Relaxed structures from a DFT study of Os on C's site in C (Fd-3m)

They can include metastable forms, forms that only their symmetry keeps from distorting, and reference structures, such as a clean host or a free molecule. Many lattices were held, and may come from another functional. Learned potentials proposed many of the starting structures, and made any amorphous part.

A supercell with the defect (215 C and 1 Os atoms), relaxed in r2SCAN:
216
Lattice="0 0 10.6793 0 -10.6793 0 10.6793 0 0" pbc="T T T"
C 4.17 -6.84 0.28
C 2.059 -4.729 0.28
C 0.44 -10.238 0.444
C 4.008 -10.24 0.442
C 7.573 -10.243 0.444
C 2.227 -8.469 0.445
C 5.823 -8.493 0.441
C 9.341 -8.46 0.444
C 0.431 -6.674 0.446
C 7.57 -6.677 0.442
C 5.799 -4.896 0.445
C 9.34 -4.892 0.442
C 0.407 -3.076 0.442
C 4.004 -3.101 0.446
C 7.569 -3.11 0.444
C 2.222 -1.33 0.442
C 5.79 -1.331 0.444
C 9.336 -1.327 0.444
C 3.115 -9.352 1.335
C 6.694 -9.363 1.332
C 10.216 -9.363 1.338
C 4.946 -7.616 1.315
C 8.455 -7.567 1.335
Os 3.115 -5.784 1.335
C 6.682 -5.785 1.335
C 10.227 -5.785 1.335
C 1.283 -3.953 1.316
C 8.454 -4.002 1.335
C 3.115 -2.218 1.335
C 6.693 -2.206 1.338
C 10.215 -2.206 1.332
C 1.332 -0.445 1.335
C 4.898 -0.445 1.335
C 8.454 -0.445 1.335
C 1.284 -7.615 1.353
C 4.945 -3.954 1.353
C 2.222 -10.239 2.227
C 5.79 -10.239 2.225
C 9.336 -10.243 2.225
C 0.407 -8.493 2.228
C 4.004 -8.469 2.223
C 7.569 -8.46 2.225
C 5.799 -6.674 2.223
C 9.34 -6.677 2.227
C 0.431 -4.896 2.224
C 7.57 -4.892 2.227
C 2.226 -3.101 2.224
C 5.823 -3.077 2.228
C 9.341 -3.11 2.225
C 0.44 -1.331 2.225
C 4.008 -1.33 2.227
C 7.573 -1.327 2.225
C 2.059 -6.84 2.39
C 4.17 -4.729 2.39
C 1.326 -9.361 3.124
C 4.896 -9.349 3.116
C 8.452 -9.348 3.118
C 6.679 -7.566 3.116
C 10.217 -7.573 3.124
C 8.454 -5.785 3.118
C 6.692 -3.996 3.124
C 10.23 -4.004 3.116
C 1.334 -2.22 3.116
C 4.903 -2.208 3.124
C 8.457 -2.221 3.118
C 3.115 -0.445 3.118
C 6.678 -0.443 3.118
C 10.231 -0.447 3.118
C 3.096 -7.615 3.166
C 1.283 -5.804 3.166
C 4.945 -5.766 3.166
C 3.134 -3.953 3.166
C 0.44 -10.242 4.01
C 4.006 -10.238 4.01
C 7.564 -10.234 4.006
C 2.221 -8.493 4.043
C 5.784 -8.454 4.004
C 9.337 -8.46 4.01
C 0.407 -6.678 4.043
C 4.004 -6.674 4.019
C 7.569 -6.676 4.01
C 2.226 -4.896 4.019
C 5.823 -4.891 4.043
C 9.341 -4.894 4.01
C 0.445 -3.115 4.004
C 4.008 -3.076 4.043
C 7.572 -3.11 4.01
C 2.224 -1.331 4.01
C 5.79 -1.328 4.01
C 9.345 -1.335 4.006
C 3.112 -9.363 4.914
C 6.675 -9.344 4.895
C 10.231 -9.348 4.898
C 1.326 -7.573 4.912
C 4.896 -7.566 4.899
C 8.452 -7.567 4.899
C 3.115 -5.785 4.902
C 6.693 -5.782 4.913
C 10.215 -5.787 4.914
C 1.334 -4.004 4.899
C 4.903 -3.996 4.912
C 8.457 -4.002 4.899
C 3.117 -2.206 4.914
C 6.678 -2.222 4.898
C 10.234 -2.225 4.895
C 1.332 -0.447 4.899
C 4.897 -0.443 4.899
C 8.454 -0.445 4.896
C 2.224 -10.243 5.793
C 5.786 -10.234 5.784
C 9.343 -10.236 5.786
C 0.44 -8.46 5.792
C 4.006 -8.46 5.788
C 7.564 -8.456 5.784
C 2.222 -6.677 5.789
C 5.79 -6.675 5.788
C 9.336 -6.675 5.793
C 0.44 -4.894 5.789
C 4.008 -4.892 5.789
C 7.573 -4.894 5.793
C 2.224 -3.11 5.789
C 5.79 -3.11 5.792
C 9.345 -3.113 5.784
C 0.444 -1.335 5.784
C 4.005 -1.327 5.793
C 7.566 -1.334 5.786
C 1.332 -9.348 6.677
C 4.897 -9.348 6.672
C 8.454 -9.346 6.675
C 3.115 -7.567 6.675
C 6.678 -7.567 6.672
C 10.23 -7.567 6.677
C 1.332 -5.785 6.675
C 4.898 -5.785 6.675
C 8.454 -5.785 6.675
C 3.115 -4.002 6.675
C 6.678 -4.002 6.677
C 10.23 -4.002 6.672
C 1.332 -2.221 6.672
C 4.897 -2.221 6.677
C 8.454 -2.224 6.675
C 3.115 -0.445 6.675
C 6.676 -0.445 6.675
C 10.233 -0.445 6.675
C 0.444 -10.234 7.565
C 4.005 -10.243 7.556
C 7.566 -10.236 7.563
C 2.225 -8.46 7.56
C 5.79 -8.46 7.557
C 9.345 -8.456 7.565
C 0.44 -6.675 7.56
C 4.008 -6.677 7.559
C 7.573 -6.675 7.556
C 2.222 -4.892 7.56
C 5.79 -4.894 7.56
C 9.336 -4.894 7.556
C 0.44 -3.11 7.557
C 4.006 -3.11 7.56
C 7.564 -3.113 7.565
C 2.224 -1.327 7.556
C 5.786 -1.335 7.565
C 9.343 -1.334 7.563
C 3.118 -9.363 8.436
C 4.904 -7.574 8.437
C 3.115 -5.785 8.447
C 6.694 -5.788 8.435
C 10.216 -5.782 8.436
C 1.326 -3.996 8.437
C 3.112 -2.206 8.436
C 6.678 -9.348 8.451
C 10.234 -9.344 8.454
C 1.334 -7.566 8.45
C 8.457 -7.567 8.451
C 4.896 -4.004 8.45
C 8.452 -4.002 8.451
C 6.675 -2.225 8.454
C 10.231 -2.222 8.451
C 1.332 -0.443 8.451
C 4.897 -0.447 8.451
C 8.454 -0.445 8.453
C 2.225 -10.239 9.339
C 5.79 -10.242 9.339
C 9.345 -10.234 9.343
C 0.446 -8.454 9.345
C 4.009 -8.493 9.306
C 7.572 -8.46 9.339
C 2.226 -6.674 9.33
C 5.823 -6.678 9.306
C 9.341 -6.675 9.339
C 0.407 -4.891 9.306
C 4.004 -4.896 9.33
C 7.569 -4.894 9.339
C 2.221 -3.077 9.306
C 5.784 -3.115 9.345
C 9.337 -3.11 9.339
C 0.44 -1.328 9.339
C 4.006 -1.331 9.339
C 7.564 -1.335 9.343
C 4.904 -9.362 10.225
C 1.334 -9.349 10.233
C 8.457 -9.348 10.232
C 3.135 -7.616 10.183
C 6.692 -7.574 10.225
C 10.23 -7.566 10.233
C 1.284 -5.766 10.184
C 4.946 -5.805 10.183
C 8.454 -5.785 10.231
C 3.096 -3.954 10.184
C 6.679 -4.004 10.233
C 10.217 -3.996 10.226
C 1.326 -2.208 10.226
C 4.896 -2.22 10.233
C 8.452 -2.221 10.232
C 3.115 -0.445 10.231
C 6.678 -0.447 10.232
C 10.23 -0.443 10.232
